Computed values

PtO2 (P6_3mc, No. 186), freestanding sheet, 1 layer by PBE+D3(BJ) → mean nearest-neighbour (NN) spacing 2.047 angstrom, vertical height h between the lowest and highest atoms 1.904 angstrom, unit-cell parameter a 3.139 angstrom
ScGaZnO4 (R3m, No. 160), (11-20) surface plane, 8.2 Å film by GGA-PBEsol → mean nearest-neighbour (NN) spacing 1.926 angstrom, extent of the slab's atomic coordinates along the surface normal 6.775 angstrom, closest atom–atom distance 1.851 angstrom
PtNiCu2 (Cm, No. 8), (0 1 0) surface plane, 5.3 Å film by GGA-PBEsol → mean nearest-neighbour (NN) spacing 2.448 angstrom, extent of the slab's atomic coordinates along the surface normal 3.834 angstrom, closest atom–atom distance 2.434 angstrom
InGaPSb (R3m, No. 160), (11-20) surface plane, 8.6 Å film by GGA-PBE → mean nearest-neighbour (NN) spacing 2.532 angstrom, extent of the slab's atomic coordinates along the surface normal 7.733 angstrom, closest atom–atom distance 2.399 angstrom
Ge2Sb4Se3Te5 (Cm, No. 8), freestanding sheet, 1 layer by r²SCAN+rVV10 → mean nearest-neighbour (NN) spacing 2.884 angstrom, vertical height h between the lowest and highest atoms 11.00 angstrom, unit-cell parameter a 4.128 angstrom, cell length b 7.136 angstrom
MoPt (Pmma, No. 51), (0 0 1) surface plane, 4.9 Å film by GGA-PBEsol → mean nearest-neighbour (NN) spacing 2.692 angstrom, extent of the slab's atomic coordinates along the surface normal 2.982 angstrom, closest atom–atom distance 2.692 angstrom
ScAlO3 (C2/m), (001) surface, 19.2 Å film by GGA-PBE → mean nearest-neighbour (NN) spacing 1.932 angstrom, extent of the slab's atomic coordinates along the surface normal 17.05 angstrom, closest atom–atom distance 1.806 angstrom
TaMoN2 (P-3m1), (10-10) surface, 9.9 Å film by GGA-PBEsol → mean nearest-neighbour (NN) spacing 2.128 angstrom, extent of the slab's atomic coordinates along the surface normal 8.710 angstrom, closest atom–atom distance 2.086 angstrom